Computed values

Crystal	Case	Theory	Remark	Segregation energy from the same sort of site in bulk RuAl (negative if bound) (most stable site) [eV]
hydrogen incorporated interstitially at a Σ = 5 symmetric tilt boundary ((210) boundary plane, [001] rotation axis) in RuAl with the CsCl structure	solute coverage of 0.84 nm⁻²	GGA-PBEsol	not checked against measurements	-0.46